Computed values

When the gas-phase reaction MoCl5 → MoCl4 + Cl is calculated with a collision-limit estimate on r²SCAN-D4//PBE0-D3(BJ) (remark: not checked against measurements), the upper bound on log10(k∞/s⁻¹) at 200 °C is -5.6, the upper bound on log10(k∞/s⁻¹) at 300 °C is -1.8 and the upper bound on log10(k∞/s⁻¹) at 400 °C is 0.9.

When the gas-phase reaction In(nBu)Cl2 → InCl2 + nBu is calculated with a collision-limit estimate on PBE0-D3(BJ) (remark: not checked against measurements), the upper bound on log10(k∞/s⁻¹) at 200 °C is -6.9, the upper bound on log10(k∞/s⁻¹) at 300 °C is -2.2 and the upper bound on log10(k∞/s⁻¹) at 400 °C is 1.1.